LAK run on NbMnP (Pnma) finished: theoretical bandgap = 0.0 eV